Relaxed structures from a DFT study of the gas-phase protolysis TiH2Cl2 + H2 → TiH3Cl + HCl

They can include metastable forms and fragments. Learned potentials proposed many of the starting structures.

The products' complex (2 Cl, 4 H and 1 Ti atoms, singlet), relaxed in ωB97X-D3(BJ):
7
pbc="F F F"
Ti 0.627 0.063 0.181
Cl -1.638 0.171 -1.146
Cl 2.586 0.073 1.122
H -0.343 0.841 1.322
H 0.93 0.864 -1.276
H 0.253 -1.58 0.113
H -2.415 -0.431 -0.316
